* Ba3Sr2In2 (R-3m): r2SCAN meta-GGA Fermi-level DOS projected onto Ba 5d orbitals (per eV per Ba atom) 0.51, Fermi-level DOS projected onto Sr 4d orbitals (per eV per Sr atom) 0.55, Fermi-level DOS projected onto In 5s orbitals (per eV per In atom) 0.019, Fermi-level DOS projected onto In 5p orbitals (per eV per In atom) 1.26
* Ta6O (C2/m): r2SCAN meta-GGA shear modulus G 84.9 GPa, Young's modulus E 227 GPa, lateral contraction ratio ν 0.34, calculated density 16.1 g/cm3, bulk modulus of elasticity 230 GPa, universal anisotropy factor AU 0.06
* Rb3MgPa3S8 (R-3m): r2SCAN+rVV10 mean Bader basin volume V_Bader of Rb 28.0 Å^3, mean Bader basin volume V_Bader of Mg 6.1 Å^3, mean Bader basin volume V_Bader of Pa 20.5 Å^3, mean Bader basin volume V_Bader of S 33.0 Å^3
* Ca2CrAsO6 (P21/m): r2SCAN+U mean Bader basin volume V_Bader of Ca 10.9 Å^3, mean Bader basin volume V_Bader of Cr 7.6 Å^3, mean Bader basin volume V_Bader of As 5.9 Å^3, mean Bader basin volume V_Bader of O 11.7 Å^3
* Cs2PuO5 (P4/mmm): r2SCAN+rVV10 shifted to the HSE06 gap RI (long-wavelength limit) 1.90, electronic part of the relative permittivity (εel) 3.61, real refractive index (589 nm) 2.01, Δn (long-wavelength limit) 0.043, birefringence Δn at 589 nm 0.120, lowest photon energy with direct absorption coefficient α_dir ≥ 1 μm⁻¹ 2.36 eV
* MgCrBO4 (Pnma): HSE06 hybrid DFT maximum absolute local magnetic moment on Cr (atomic-sphere integration) 2.44 Bohr magnetons
* BaSr2Al2As4 (C2/m): r2SCAN+rVV10 elastic tensor component C46 0.8 GPa
* La2NiIrGe4 (Amm2): r2SCAN meta-GGA mean Bader basin volume V_Bader of La 21.8 Å^3, mean Bader basin volume V_Bader of Ni 14.8 Å^3, mean Bader basin volume V_Bader of Ir 22.6 Å^3, mean Bader basin volume V_Bader of Ge 20.0 Å^3